Computed values

[DFT-r2SCAN] BaSnP in P4/nmm: formation energy = -0.86 eV per atom
[DFT-PBEsol] Al3Th in P63/mmc: formation energy = -0.38 eV per atom [measured: formation enthalpy -26.7 kcal/mol, or -0.289 eV/atom (298 K)]